Simulation summary

With mBJ, we obtain for Sc2TaNbO8 (C222) (remark: doubtful) an effective mass of electrons of 0.67 m_e. Calculations on Na2LiCo3O6 (C2/m) with PBE yield an effective mass of electrons of 2.04 m_e. Calculations on a sheet of Sn3S2Te2Se2 with PBEsol (remark: doubtful) yield an effective mass of electrons of 0.30 m_e. With PBEsol, we obtain for CdMgZn2O4 (Pm) an effective mass of electrons of 0.16 m_e. With PBEsol, we obtain for Sn4SiGe3O16 (Immm) an effective mass of electrons of 0.21 m_e. With r2SCAN, we obtain for In6Te3Se2S (Cm) an effective mass of electrons of 0.08 m_e. With LDA, we obtain for a free-standing 2D crystal of tetradymite-type Bi2Se2Te (layer number N = 1) an effective mass of electrons of 0.09 m_e. With LDA, we obtain for CsRbScInF6 (F-43m) an effective mass of electrons of 0.97 m_e. Calculations on Cu6In3Al2GaO12 (P-31m) with PBE yield an effective mass of electrons of 0.49 m_e. Calculations on GaAl4P5 (I-4m2) with BLYP+D3 (remark: doubtful) yield an effective mass of electrons of 0.36 m_e. With LDA, we obtain for YTaBr8 (P2) an effective mass of electrons of 1.51 m_e. With rev-vdW-DF2, we obtain for GeBi2Te4 (R-3m) an effective mass of electrons of 0.12 m_e. With PBE, we obtain for a sheet of Ga2TeSe (R3m) (1 layer) an effective mass of electrons of 0.16 m_e. With PBEsol, we obtain for Ga2AlInO6 (R3) an effective mass of electrons of 0.25 m_e. With LDA, we obtain for PbGeO2 (Pc) an effective mass of electrons of 0.59 m_e. With r2SCAN, we obtain for a sheet of 3R-MoSSe (R3m) (3 layers) an effective mass of electrons of 0.55 m_e. Calculations on a free-standing 2D crystal of As4S3Se3 (Cm) (2 layers thick) with LDA yield an effective mass of electrons of 0.16 m_e. With revTPSS, we obtain for Sr2ZnTeO6 (Fm-3m) an effective mass of electrons of 0.23 m_e. Calculations on Ni2Cl3Br (C2/m) with rev-vdW-DF2 (remark: doubtful) yield an effective mass of electrons of 1.17 m_e. With PBEsol, we obtain for Zn4TeSeS2 (P-42m) an effective mass of electrons of 0.13 m_e. Calculations on Sn4S7Se (Pm) with PBE+D3(BJ) (remark: doubtful) yield an effective mass of electrons of 0.37 m_e. With TPSS, we obtain for Mo3WS12 (P4) an effective mass of electrons of 0.37 m_e. With PBE+U, we obtain for Cu3AgSO (R3m) (remark: doubtful: it relaxed to a cell whose proportions differ from the given one's by over 8%) an effective mass of electrons of 0.53 m_e. With GLLB-SC, we obtain for a free-standing 2D crystal of 4H-gallium selenide (4 layers thick) an effective mass of electrons of 0.15 m_e. With LDA, we obtain for a free-standing 2D crystal of GeTiO3 (R-3) (2 layers thick) an effective mass of electrons of 2.34 m_e. With PBEsol, we obtain for Y3Sc2InN6 (Cm) an effective mass of electrons of 0.23 m_e. With rev-vdW-DF2, we obtain for Ge2Sb2S5 (P-3m1) an effective mass of electrons of 0.22 m_e. Calculations on a free-standing 2D crystal of SnBiSbTe4 (C2/m) (2 layers thick) with r2SCAN yield an effective mass of electrons of 0.13 m_e. Calculations on YScTa2O8 (P2) with PBE (remark: doubtful) yield an effective mass of electrons of 1.79 m_e. Calculations on a free-standing 2D crystal of MoSeTe (Cm) (2 layers thick) with LDA (remark: doubtful) yield an effective mass of electrons of 0.62 m_e. With r²SCAN+rVV10, we obtain for In4Se3S (R3m) an effective mass of electrons of 0.12 m_e. Calculations on Lu2TaNbO8 (P2) with r2SCAN yield an effective mass of electrons of 4.39 m_e.